First-principles data

r2SCAN+rVV10 gives corundum-type O₃V₂ a reflectance at 589 nm of 12.64 %, a refractive index at 589 nm of 1.792, an extinction coefficient at 589 nm of 0.640, a refractive index at 193 nm of 2.678 and an extinction coefficient at 193 nm of 1.039.
r2SCAN+rVV10 gives AlNi₆Ti₅ in Immm a density of states within about 0.4 eV of the Fermi level of 1.022 states/eV per atom.